Computed values

r²SCAN+D3(BJ) predicts that Br substituting for S in Hf2ZrS2Se4 (space group Cm) (1 in 6) (remark: doubtful) has an energy of substitution of 0.3 eV.
PET-MAD-S 1.6+D3(BJ) (machine-learned potential) gives Cd substituting for Ga in GaAl2P3 (space group P3m1) (1 in 4) an energy of substitution of 1.5 eV.